DFT results

## tricarbonyl(2,3-dimethylbutadiene)ruthenium adsorbed on bare RuO2(110), non-dissociative adsorption, θ = 0.85 nm⁻²
vdW-DF2 results
closest bonding distance of adsorbate C to surface O: 1.30 Å